PET-OMat-S (machine-learned potential) predicts that intermetallic WRu3 (space group No. 221) has a Hill shear modulus of 155.2 GPa, a Young's modulus (Voigt–Reuss–Hill average) of 395.4 GPa, an elastic constant C11 of 419.6 GPa, an elastic constant C12 of 227.4 GPa, an elastic constant C44 of 214.1 GPa and a Poisson's ratio (Voigt–Reuss–Hill average) of 0.274. BLYP gives vacancy-ordered double perovskite SnRb2Cl6 (space group No. 225) a Hill shear modulus of 4.64 GPa, a Young's modulus (Voigt–Reuss–Hill average) of 12.04 GPa, an elastic constant C11 of 14.75 GPa, an elastic constant C12 of 7.41 GPa and an elastic constant C44 of 5.43 GPa. PET-MAD-S 1.6 (machine-learned potential) predicts that indium gallium antimonide (In2GaSb3) (space group No. 156) has a Hill shear modulus of 23.10 GPa, a Young's modulus (Voigt–Reuss–Hill average) of 59.00 GPa, an elastic constant C11 of 78.25 GPa, an elastic constant C12 of 28.13 GPa, an elastic constant C13 of 24.47 GPa and an elastic constant C33 of 86.98 GPa. PBEsol predicts that Cd6SSe5 (space group No. 146) has a Hill shear modulus of 15.30 GPa, a Young's modulus (Voigt–Reuss–Hill average) of 41.88 GPa, an elastic constant C11 of 74.71 GPa, an elastic constant C12 of 45.46 GPa and an elastic constant C13 of 38.53 GPa. CHGNet 0.3.0 (machine-learned potential) predicts that fcc Ni has a Hill shear modulus of 68.71 GPa, a Young's modulus (Voigt–Reuss–Hill average) of 186.4 GPa, an elastic constant C11 of 268.6 GPa, an elastic constant C12 of 189.8 GPa, an elastic constant C44 of 99.71 GPa and a Poisson's ratio (Voigt–Reuss–Hill average) of 0.356. Experiment gives Ni (Fm-3m) a shear modulus of 75.8 GPa (293 K), a Young's modulus of 210 GPa (fcc), a C11 of 246.5 GPa (cubic, single crystal, 298 K), a C12 of 154.9 GPa (fcc, 298 K), a C44 of 118.5 GPa (single crystal, magnetically saturated) and a Poisson's ratio of 0.312 (293 K, unmagnetised, soft). MACE-MPA-0 (machine-learned potential) predicts that BeAg2SiO4 (space group No. 7) has a Hill shear modulus of 38.76 GPa, a Young's modulus (Voigt–Reuss–Hill average) of 104.5 GPa, a Poisson's ratio (Voigt–Reuss–Hill average) of 0.349, a polycrystalline longitudinal sound velocity of 5.434 km s⁻¹, an aggregate shear-wave velocity V_S of 2.618 km s⁻¹ and a θ_D from the mean sound velocity of 386.7 K. PBEsol gives ordered Ga0.25In0.75Sb (space group No. 38) a Hill shear modulus of 21.49 GPa, a Young's modulus (Voigt–Reuss–Hill average) of 55.49 GPa, a Poisson's ratio (Voigt–Reuss–Hill average) of 0.291, an estimated Vickers hardness (empirical correlation) of 3.244 GPa, a polycrystalline longitudinal sound velocity of 3.594 km s⁻¹ and an aggregate shear-wave velocity V_S of 1.950 km s⁻¹. LDA predicts that AlNO4 (space group No. 82) has a Hill shear modulus of 26.57 GPa, a Young's modulus (Voigt–Reuss–Hill average) of 68.94 GPa, an elastic constant C11 of 103.2 GPa, an elastic constant C12 of 18.94 GPa and an elastic constant C13 of 49.20 GPa.